First-principles data

FeB₂ in P6/mmm, #191, at the lattice parameters of MoB₂ / rev-vdW-DF2+SOC / magnetic moment: 0.9 Bohr magnetons per atom
Y₂SbTe in C2/m, #12 / r²SCAN / cell volume per atom: 30 Å³ per atom